Simulation summary

- wurtzite zinc sulphide (space group P63mc, no. 186), under uniaxial strain of -1.2% in the [11-20] direction: Stillinger-Weber (force field) strain energy 0.631 meV per atom, applied uniaxial stress (σ > 0 for tension) -0.859 GPa
- BaCa4Te5 (space group C2/m, no. 12), -3% isotropic strain within the (001) plane: PBEsol strain energy 15.08 meV per atom, average of the two in-plane principal stresses (tension taken as positive) -2.518 GPa
- aluminium vanadate (space group F-43m, no. 216), +2% isotropic strain within the (001) plane: PBEsol strain energy 3.537 meV per atom, average of the two in-plane principal stresses (tension taken as positive) 1.384 GPa
- digallium tritelluride (space group I41md, no. 109), +0.75% isotropic strain within the (001) plane: PBEsol strain energy 0.687 meV per atom, average of the two in-plane principal stresses (tension taken as positive) 0.419 GPa
- Hg3Zn5S5Se3 (space group P3m1, no. 156), +1.2% isotropic strain within the (0001) plane: r2SCAN+rVV10 strain energy 2.192 meV per atom, average of the two in-plane principal stresses (tension taken as positive) 1.274 GPa
- zinc-blende ZnSe, under uniaxial strain of +3% in the [110] direction: r2SCAN+D3(BJ) strain energy 4.698 meV per atom, applied uniaxial stress (σ > 0 for tension) 2.383 GPa
- cobalt phosphosulfide (space group Pmn21, no. 31), under uniaxial strain of -1% in the [100] direction: LDA strain energy 1.094 meV per atom, applied uniaxial stress (σ > 0 for tension) -2.657 GPa
- Zr3Sc3Ru2Pd4 (space group I4/mmm, no. 139), +0.8% isotropic strain within the (110) plane: SevenNet-l3i5 (machine-learned potential) strain energy 0.589 meV per atom, average of the two in-plane principal stresses (tension taken as positive) 0.641 GPa
- cesium hydrogen sulfide (space group P21/m, no. 11), -1% isotropic strain within the (010) plane: PBEsol strain energy 0.354 meV per atom, average of the two in-plane principal stresses (tension taken as positive) -0.198 GPa
- HfS2 (space group R-3m), -1% uniaxial strain along [0001]: vdW-DF-C09 strain energy 0.283 meV per atom, applied uniaxial stress (σ > 0 for tension) -0.450 GPa
- α-tin(II) sulfide (space group Pnma, no. 62), -3.6% isotropic strain within the (010) plane: r²SCAN strain energy 9.265 meV per atom, average of the two in-plane principal stresses (tension taken as positive) -1.790 GPa
- SnGe5Si2 (space group Cmm2, no. 35), +3% isotropic strain within the (001) plane: HISS+SOC strain energy 18.61 meV per atom, average of the two in-plane principal stresses (tension taken as positive) 4.149 GPa
- Rb3RhH6 (space group Fm-3m, no. 225), under uniaxial strain of -0.8% in the [110] direction: r²SCAN strain energy 0.119 meV per atom, applied uniaxial stress (σ > 0 for tension) -0.292 GPa
- orthorhombic barium disilicide, -1.6% isotropic strain within the (010) plane: SG4 strain energy 3.164 meV per atom, average of the two in-plane principal stresses (tension taken as positive) -1.158 GPa
- Al5C3N (space group P63mc, no. 186), under uniaxial strain of -0.5% in the [11-20] direction: PET-OMAD-S (machine-learned potential) strain energy 0.224 meV per atom, applied uniaxial stress (σ > 0 for tension) -1.257 GPa
- Pb3SnSTe3 (space group R3m, no. 160), under uniaxial strain of +2% in the [0001] direction: r²SCAN strain energy 0.739 meV per atom, applied uniaxial stress (σ > 0 for tension) 0.425 GPa
- 3R β-CuCNS, under uniaxial strain of +2% in the [11-20] direction: r2SCAN+D4 strain energy 0.776 meV per atom, applied uniaxial stress (σ > 0 for tension) 0.745 GPa
- cadmium cyanamide (space group R-3m, no. 166), under uniaxial strain of +0.75% in the [1-100] direction: r²SCAN strain energy 0.142 meV per atom, applied uniaxial stress (σ > 0 for tension) 0.593 GPa
- In7Sn2 (space group P-31m, no. 162), +1.6% isotropic strain within the (11-20) plane: PET-OMat-S (machine-learned potential) strain energy 0.071 meV per atom, average of the two in-plane principal stresses (tension taken as positive) 0.199 GPa
- alpha′-Ag3In, +1.12% [001]/[110] shear strain: PET-MAD-S 1.6 (machine-learned potential) strain energy 0.244 meV per atom, shear stress τ 0.364 GPa
- Ga3AlAsSb3 (space group P3m1, no. 156), -3% uniaxial deformation along [11-20], cell otherwise fixed: PET-OMAD-S (machine-learned potential) strain energy 7.405 meV per atom, applied uniaxial stress (σ > 0 for tension) -2.932 GPa
- calcium metaniobate (space group C2/m, no. 12), +1% isotropic strain within the (001) plane: PBEsol strain energy 1.821 meV per atom, average of the two in-plane principal stresses (tension taken as positive) 2.135 GPa
- BaAg2SiSe4 (space group I-42m, no. 121), +1.5% isotropic strain within the (001) plane: r²SCAN strain energy 2.952 meV per atom, average of the two in-plane principal stresses (tension taken as positive) 1.200 GPa
- BiSbO3 (space group Pna21, no. 33), under uniaxial strain of -1.5% in the [100] direction: r²SCAN strain energy 0.890 meV per atom, applied uniaxial stress (σ > 0 for tension) -1.051 GPa